Computed values

zinc-blende GaP (F-43m), neutral P vacancy, 32-atom cell, Ga-rich by GGA-PBEsol => formation energy 2.77 eV
GeSi (Cm, #8), neutral copper interstitial (Cu_i), Si-rich limit, 30-atom supercell by GGA-PBEsol => formation energy 1.46 eV
NbSi4Ti (F222, #22), neutral titanium-on-niobium antisite (Ti_Nb), 36-atom cell, chemical potentials of the pure elements by r²SCAN => formation energy -0.01 eV
N2NaTa (R-3m, #166), neutral vacancy on the sodium sublattice (V_Na), 28-atom cell, chemical potentials of the pure elements by MS2 (remark: doubtful: it includes the strain energy of another functional's geometry) => formation energy 2.73 eV
Cl9Cs3P2 (P-3m1, #164), neutral vacancy on the cesium sublattice (V_Cs) (site 2 of 2), 28-atom cell, chemical potentials of the pure elements by MACE-MPA-0 (machine-learned potential) => formation energy 4.10 eV
HfN2Ti (P-6m2, #187), neutral boron interstitial (B_i), 36-atom cell, chemical potentials of the pure elements by GGA-PBEsol => formation energy 4.43 eV
Li2O6TeZr (R3, #146), neutral vacancy on the tellurium sublattice (V_Te), 40-atom cell, chemical potentials of the pure elements by SCAN (remark: doubtful: it includes the strain energy of another functional's geometry) => formation energy 13.43 eV
Cu7Ni (Fm-3m, #225), neutral vacancy on the copper sublattice (V_Cu) (next to 12 Cu), Ni-rich limit, 32-atom supercell by SCAN (remark: doubtful: it includes the strain energy of another functional's geometry) => formation energy 1.19 eV
Mo4S2Se3Te3 (P3m1), neutral S vacancy (site 2 of 2), 36-atom cell, from the pure elements by r2SCAN+rVV10 => formation energy 3.66 eV
Al2Rh (P4/mmm, #123), neutral native rhodium interstitial (Rh_i), Al-rich limit, 24-atom supercell by r²SCAN => formation energy -0.23 eV
Al2AsSb (P-4m2, #115), neutral vacancy on the antimony sublattice (V_Sb), 32-atom cell, chemical potentials of the pure elements by GGA-PBEsol => formation energy 2.72 eV
BrClNa2 (P4/mmm, #123), neutral chlorine-on-bromine antisite (Cl_Br), 32-atom cell, chemical potentials of the pure elements by PBE+D4 (remark: doubtful: it includes the strain energy of another functional's geometry) => formation energy -0.37 eV
AsGaInSb (Pmm2, #25), neutral arsenic-on-antimony antisite (As_Sb), 32-atom cell, chemical potentials of the pure elements by PBEsol+D3 (remark: doubtful: it includes the strain energy of another functional's geometry) => formation energy -0.37 eV
InO3Sc (R-3, #148), neutral vacancy on the indium sublattice (V_In), 40-atom cell, chemical potentials of the pure elements by SevenNet-l3i5 (machine-learned potential) => formation energy 7.06 eV
CdPbTe2 (R-3m, #166), neutral cadmium-on-lead antisite (Cd_Pb), 28-atom cell, chemical potentials of the pure elements by GGA-PBE (remark: doubtful: it includes the strain energy of another functional's geometry) => formation energy -0.07 eV
Bi2InSbTe6, neutral vacancy on the tellurium sublattice (V_Te) (site 5 of 6) in a sheet, 20-atom cell, chemical potentials of the pure elements by PET-OMat-S (machine-learned potential) => formation energy 1.13 eV